Computed values

When the Zr-Ru-Fe-Sn compound ZrRuFeSn (No. 216) is calculated with AM05, the volume per atom is 15.5 Å³ per atom.

When GaAl3BAs5 (No. 160) is calculated with HSE, the volume per atom is 21.1 Å³ per atom.

We ran GGA-PBEsol on Sc2O2Se (No. 164) (uniaxial strain ∥ [0001]: -1%) and found that its volume per atom is 13.9 Å³ per atom.

We ran r²SCAN on Ge3SeTe2 (No. 156) (+1.2% (0001) biaxial strain) and found that its volume per atom is 26.7 Å³ per atom.